First-principles data

K2Na3Br5 [C2/m] was studied in DFT (LDA) (remark: doubtful: it includes the strain energy of another functional's geometry), where its enthalpy of formation equals -1.85 eV/atom. monoclinic Ag2SbGaTe4 [C2, monoclinic] was studied in DFT-PBEsol (remark: doubtful: it relaxed to a cell whose proportions differ from the given one's by over 8%), where its enthalpy of formation equals -0.04 eV/atom.